Simulation summary

Within PET-OMat-S (machine-learned potential), BaPtTeS6 (space group P-31c) is found to have a VRH shear modulus G of 15.71 GPa, a Young's modulus (Voigt–Reuss–Hill average) of 42.04 GPa, a largest normal-mode wavenumber at the simulation cell's Brillouin-zone center of 361.4 cm^-1, an energy relative to the P312 ordering of 0.127 meV atom⁻¹, a Hill-averaged Poisson ratio of 0.338 and a vL (polycrystal) of 3.813 km/s.
Ag4 In2 Sb1 Sn1 (space group Pm) was studied in HSE06, where its cell volume per atom equals 22.2 Å³ per atom.
Within MACE-MPA-0 (machine-learned potential), Hg1 Li2 Se3 Si1 Te1 (space group P1) (P1 chemical order, 67% hetero-pairs) is found to have a cell volume per atom of 26.7 Å³ per atom.
Within HSE06, Ag1 Al1 Sc4 Se8 (space group P-42m) (-1.2% uniaxial deformation along [100]) is found to have a calculated minimum vertical band gap of 2.582 eV, an E_strain of 0.229 meV atom⁻¹ and a uniaxial stress σ (positive in tension) of -0.183 GPa.
Co3 Si1 (space group P6_3/mmc) (uniaxially strained by +3% along [0001], zero transverse strain) was studied in GFN1-xTB (tight binding), where its E_strain equals 11.56 meV atom⁻¹ and its uniaxial stress σ (positive in tension) equals 10.02 GPa.
Ag2 Se1 Si1 Te2 (space group Cmc2_1) ((100) biaxial strain, ε = +0.8%) was studied in PBEsol, where its E_strain equals 0.725 meV atom⁻¹ and its average in-plane stress (tensile positive) equals 0.545 GPa.
Within HSEsol+SOC, Mo2 Ta2 W3 (space group R-3m) is found to have a cell volume per atom of 15.9 Å³ per atom.
Within PBEsol, Ge6 Pb1 Si1 (space group I-4) ((110) biaxial strain, ε = -2.25%) is found to have a calculated bandgap of 0.00 eV.
Within RPA@r²SCAN, BaRu3Ni2 (space group P6/mmm) (remark: doubtful: it includes the strain energy of another functional's geometry) is found to have a formation energy per atom of 0.40 eV per atom.
SrBi4O6Br2 (space group I4/mmm) was studied in r2SCAN (remark: doubtful: it includes the strain energy of another functional's geometry), where its formation energy per atom equals -1.56 eV per atom.
Within MACE-MPA-0 (machine-learned potential), ordered Fe3Sn0.5Si0.5 (space group P4/mmm) (+1.2% uniaxial deformation along [110]) is found to have an E_strain of 0.517 meV atom⁻¹ and a uniaxial stress σ (positive in tension) of 1.091 GPa.
Within PBEsol, ordered Ag2Si0.5Ge0.5S3 (space group Cm) (at p = 8 GPa) is found to have a hole effective mass (harmonic mean over directions) of 0.746 m_0.